DFT results

When a Ga self-interstitial in InGaZnO4 (indium gallium zinc oxide) [P2/m, No. 10] (Ga and Zn ordered in rows, charge +2, spin 1/2, about Cs symmetry) is calculated with PBEsol on HSE06 geometries (remark: this charge is never the stable one), the net unpaired spin on all gallium atoms combined is 0.14 electrons, the net unpaired spin on all indium atoms combined is 0.18 electrons, the net unpaired spin on all oxygen atoms combined is 0.63 electrons and the net unpaired spin on all zinc atoms combined is 0.05 electrons.
When antisite Ga on the N sublattice in alpha-gallium(III) nitride (charge -1, spin 1/2, about Cs symmetry) is calculated with PBEsol on HSE06 geometries, the net unpaired spin on all gallium atoms combined is 0.64 electrons and the net unpaired spin on all nitrogen atoms combined is 0.36 electrons.